| Crystal | Space group | Theory | Remark | ΔEf [eV per atom] |
|---|---|---|---|---|
| Cr2Ru | P-3m1 | vdW-DF | doubtful: it includes the strain energy of another functional's geometry | 0.13 |
| Fe4MnV | F-43m | PET-OMat-S (machine-learned potential) | - | 0.01 |
| Sc2Pd3ZnSi4 | P-4m2 | DFT (r2SCAN) | - | -0.72 |
| BaCa2CdO8Si2 | P-3m1 | SevenNet-0 (machine-learned potential) | - | -2.70 |